Q: What does r2SCAN+rVV10 give for Cu$_{2}$NaFr$_{2}$Cl$_{6}$ (space group C2/m)?
A: The formation energy is -1.6 eV per atom.